mBJ gives Pt incorporated on the vanadium sublattice in scheelite-type YVO4 (space group I41/a) (site fraction 1/4) a net spin magnetisation per cell of 1 Bohr magnetons and a maximum spin magnetic moment on a single atom of 0.422 Bohr magnetons. HSE predicts that RhCo (space group I41/amd) (remark: doubtful: it includes the strain energy of another functional's geometry) has a formation energy of -0.15 eV atom⁻¹.